Calculated properties

wurtzite gallium mononitride, defect pair of Ga-site In and Ga-site Mn, charge +1, spin 3/2, about C1 symmetry, nucleus: Ga with 4 N at 1.93 to 2.00 Å, 3.15 Å from the atom with the most spin by DFT-HSE06 (remark: the isotropic part lacks core polarization) → principal ⁶⁹Ga hyperfine value (smallest in size) 19.0 MHz, principal ⁶⁹Ga hyperfine value (middle in size) 19.1 MHz, principal ⁶⁹Ga hyperfine value (largest in size) 22.0 MHz